Computed values

## In3Ga3P4As2 (#8)
GGA-PBE results
remark: doubtful: the gap is so narrow that the bands may be inverted
effective mass of electrons: 0.03 m_e

## Sr2ZrSnO6 (Pmm2)
SCAN results
effective mass of electrons: 0.33 m_e

## Ga4TeSe3 (#156), +1.5% uniaxial strain along [1-100], other dimensions held
PBE+D4 results
remark: doubtful: the gap is so narrow that the bands may be inverted
effective mass of electrons: 0.07 m_e

## Pb3ZrTi2O9 (#99), +1% biaxial strain in the (001) plane
GGA-PBEsol results
effective mass of electrons: 0.81 m_e

## ScGa2AlO6 (#146), -0.75% biaxial strain in the (0001) plane
MS2 results
effective mass of electrons: 0.37 m_e

## Ge2ZrHfO6 (#25)
r²SCAN results
effective mass of electrons: 0.52 m_e

## Ba2SrTi3O9 (#65), +1.2% uniaxial strain along [100]
r²SCAN results
effective mass of electrons: 0.63 m_e

## Ca2ZrTiO6 (#25)
GGA-PBE results
remark: doubtful
effective mass of electrons: 1.03 m_e

## Cs2LiIrC6N6 (Fm-3m), +3.6% biaxial strain in the (001) plane
mBJ results
remark: doubtful
effective mass of electrons: 2.25 m_e

## Hf2ZrSiO8 (I-4m2)
PBEsol+U results
effective mass of electrons: 0.59 m_e

## rhombohedral KNbO3 (R3m)
r²SCAN results
remark: doubtful
effective mass of electrons: 0.78 m_e

## InGa2Al2P5 (#44), -2.4% biaxial strain in the (010) plane
vdW-DF-cx results
effective mass of electrons: 0.31 m_e

## PbSr3F8 (#12)
PBE+D3 results
effective mass of electrons: 0.78 m_e

## MgZnSn2O6 (#146)
vdW-DF-C09 results
effective mass of electrons: 0.23 m_e

## alpha-bismuth oxide, +3% biaxial strain in the (010) plane
r²SCAN results
effective mass of electrons: 0.75 m_e

## Th2CeO6 (Immm), +1.6% uniaxial strain along [001], other dimensions held
GGA-PBEsol results
remark: doubtful
effective mass of electrons: 9.19 m_e